{"formula": "ScRh2CoC", "sg": "No. 123", "xc": "DFT-PBEsol", "density of states within about 0.4 eV of the Fermi energy [states/eV per atom]": 0.402}
{"formula": "PtAu4Ag", "sg": "No. 65", "case": "Au_Pt[0], 36-atom cell", "xc": "hybrid DFT (HSE06)", "density of states within about 0.4 eV of the Fermi energy [states/eV per atom]": 0.227}
{"formula": "Cu2ZnGaTe4", "sg": "No. 121", "case": "Vac_Cu[0], 32-atom cell", "xc": "DFT-PBEsol", "density of states within about 0.4 eV of the Fermi energy [states/eV per atom]": 0.492}
{"formula": "NbMo3S4Se4", "sg": "No. 25", "case": "I_S (next to 3 Mo), 1 in 16", "xc": "r²SCAN+D3(BJ)", "density of states within about 0.4 eV of the Fermi energy [states/eV per atom]": 0.253}
{"formula": "Ti3In", "sg": "No. 221", "xc": "HISS", "density of states within about 0.4 eV of the Fermi energy [states/eV per atom]": 0.806}
{"formula": "ZrRhSn", "sg": "P-62c", "case": "Pb substituting for Sn, 1 in 12", "xc": "hybrid DFT (HSE06)", "density of states within about 0.4 eV of the Fermi energy [states/eV per atom]": 0.271}
{"formula": "YIn7", "sg": "No. 225", "case": "Vac_In[0] (next to 10 In and 2 Y), 32-atom cell", "xc": "DFT (r2SCAN)", "density of states within about 0.4 eV of the Fermi energy [states/eV per atom]": 0.478}
{"formula": "Nb5Cr", "sg": "No. 65", "xc": "v2-sregTM", "density of states within about 0.4 eV of the Fermi energy [states/eV per atom]": 1.256}
{"formula": "PtNi3Ge2Si2", "sg": "No. 99", "xc": "SCAN+rVV10", "density of states within about 0.4 eV of the Fermi energy [states/eV per atom]": 0.285}
{"formula": "Hf2GaN", "sg": "No. 160", "case": "Ga_Hf[0] (site 1 of 2), 28-atom cell", "xc": "DFT (r2SCAN)", "density of states within about 0.4 eV of the Fermi energy [states/eV per atom]": 0.327}
{"formula": "TiNb2Mo3", "sg": "No. 123", "case": "Cr_Nb, 1 in 8", "xc": "DFT-PBEsol", "density of states within about 0.4 eV of the Fermi energy [states/eV per atom]": 0.962}
{"formula": "Mg14ZnGa", "sg": "No. 187", "case": "Vac_Mg[0] (next to 10 Mg and 2 Zn), 48-atom cell", "xc": "DFT (r2SCAN)", "remark": "doubtful", "density of states within about 0.4 eV of the Fermi energy [states/eV per atom]": 0.331}
{"formula": "FeCo5Ni12", "sg": "Cmmm", "xc": "DFT-PBEsol", "density of states within about 0.4 eV of the Fermi energy [states/eV per atom]": 1.110, "spin polarisation in the vicinity of the Fermi level [%]": -61.21, "maximum local spin moment [Bohr magnetons]": 2.674}
{"formula": "MgRh3In2", "sg": "No. 164", "case": "Pb_In, 1 in 12", "xc": "DFT (r2SCAN)", "density of states within about 0.4 eV of the Fermi energy [states/eV per atom]": 0.265}
{"formula": "BaZn2Ga5", "sg": "No. 71", "xc": "WC", "density of states within about 0.4 eV of the Fermi energy [states/eV per atom]": 0.277}
{"formula": "WC-type niobium(III) nitride", "case": "Lu_Nb, 1 in 18", "xc": "DFT (r2SCAN)", "density of states within about 0.4 eV of the Fermi energy [states/eV per atom]": 0.264}